| compound | method | remark | result |
|---|---|---|---|
| lone Co adatom on two epitaxial Cu monolayers strained to the in-plane lattice of the underlying Ru(0001) | transition-state theory on r2SCAN+rVV10 | not checked against measurements; the added element's arrangement is assumed; the prefactor is assumed, and may be tenfold off | exchange rate per path with a surface atom at 25 °C 1e+06 s⁻¹; exchange rate per path with a surface atom at 100 °C 2.2e+07 s⁻¹; exchange rate per path with a surface atom at 250 °C 7.3e+08 s⁻¹; exchange rate per path with a surface atom at 400 °C 5.1e+09 s⁻¹ |
| a single W adatom on Ta(110) with Mo in a quarter of its top layer | transition-state theory on r2SCAN+rVV10 | not checked against measurements; the added element's arrangement is assumed; the prefactor is assumed, and may be tenfold off | exchange rate per path with a surface atom at 25 °C 9.4e-21 s⁻¹; exchange rate per path with a surface atom at 100 °C 3e-14 s⁻¹; exchange rate per path with a surface atom at 250 °C 8e-07 s⁻¹; exchange rate per path with a surface atom at 400 °C 0.010 s⁻¹ |
| one Mn adatom on strained Cu(110) (ε_xx = ε_yy = +1.5%) | transition-state theory on PBEsol with r2SCAN+rVV10's prefactor | not checked against measurements; the prefactor is assumed, and may be tenfold off | exchange rate per path with a surface atom at 25 °C 2.2e+08 s⁻¹; exchange rate per path with a surface atom at 100 °C 1.4e+09 s⁻¹; exchange rate per path with a surface atom at 250 °C 1.1e+10 s⁻¹; exchange rate per path with a surface atom at 400 °C 3.4e+10 s⁻¹ |
| isolated Al adatom on Nb(100) | transition-state theory on r2SCAN+rVV10 | this method missed its lab check on barriers; the prefactor is assumed, and may be tenfold off | exchange rate per path with a surface atom at 25 °C 1.8e-11 s⁻¹; exchange rate per path with a surface atom at 100 °C 9.8e-07 s⁻¹; exchange rate per path with a surface atom at 250 °C 0.25 s⁻¹; exchange rate per path with a surface atom at 400 °C 250 s⁻¹ |
| isolated Os adatom on Au(111) | transition-state theory on r2SCAN+rVV10 | this method missed its lab check on barriers; the prefactor is assumed, and may be tenfold off | exchange rate per path with a surface atom at 25 °C 15 s⁻¹; exchange rate per path with a surface atom at 100 °C 2700 s⁻¹; exchange rate per path with a surface atom at 250 °C 950000 s⁻¹; exchange rate per path with a surface atom at 400 °C 2.5e+07 s⁻¹ |
| a single Mg adatom on Pd(100) | transition-state theory on r2SCAN+rVV10 with PBEsol's prefactor | this method missed its lab check on barriers; the slab's magnetism may be an artefact; the prefactor is assumed, and may be tenfold off | exchange rate per path with a surface atom at 25 °C 7e-07 s⁻¹; exchange rate per path with a surface atom at 100 °C 0.0044 s⁻¹; exchange rate per path with a surface atom at 250 °C 92 s⁻¹; exchange rate per path with a surface atom at 400 °C 23000 s⁻¹ |
| a single Cu adatom on two layers of pseudomorphic Cu on Pt(111) | transition-state theory on PBEsol | not checked against measurements; it's partly embedded in the top layer; the added element's arrangement is assumed; the prefactor is assumed, and may be tenfold off; only a scale, as the barrier is under 3 kT | exchange rate per path with a surface atom at 250 °C 3.9e+11 s⁻¹; exchange rate per path with a surface atom at 400 °C 6.8e+11 s⁻¹ |
| isolated Ti adatom on Ir(110) | transition-state theory on r2SCAN+rVV10 with PBEsol's prefactor | this method missed its lab check on barriers; the program warned about an electronic state; the slab's magnetism may be an artefact; the prefactor is assumed, and may be tenfold off | exchange rate per path with a surface atom at 25 °C 0.013 s⁻¹; exchange rate per path with a surface atom at 100 °C 9.2 s⁻¹; exchange rate per path with a surface atom at 250 °C 17000 s⁻¹; exchange rate per path with a surface atom at 400 °C 1.1e+06 s⁻¹ |
| a single W adatom on Al(111) under 1.5% of biaxial compression | transition-state theory on RPBE | not checked against measurements; the adatom is metastable, as it's lower once it enters or rearranges the surface; the prefactor is assumed, and may be tenfold off | exchange rate per path with a surface atom at 25 °C 58000 s⁻¹; exchange rate per path with a surface atom at 100 °C 3e+06 s⁻¹; exchange rate per path with a surface atom at 250 °C 2.9e+08 s⁻¹; exchange rate per path with a surface atom at 400 °C 3.9e+09 s⁻¹ |
| isolated Ge adatom on Mg(0001) | transition-state theory on r2SCAN+rVV10 | this method missed its lab check on barriers; the prefactor is assumed, and may be tenfold off | exchange rate per path with a surface atom at 25 °C 140000 s⁻¹; exchange rate per path with a surface atom at 100 °C 4.1e+06 s⁻¹; exchange rate per path with a surface atom at 250 °C 1.9e+08 s⁻¹; exchange rate per path with a surface atom at 400 °C 1.6e+09 s⁻¹ |
| isolated W adatom on Mo(110) whose top layer contains Ru at a fraction of 1/4 | transition-state theory on r2SCAN+rVV10 | not checked against measurements; the added element's arrangement is assumed; the prefactor is assumed, and may be tenfold off | exchange rate per path with a surface atom at 25 °C 2.1e-17 s⁻¹; exchange rate per path with a surface atom at 100 °C 1.4e-11 s⁻¹; exchange rate per path with a surface atom at 250 °C 6.4e-05 s⁻¹; exchange rate per path with a surface atom at 400 °C 0.31 s⁻¹ |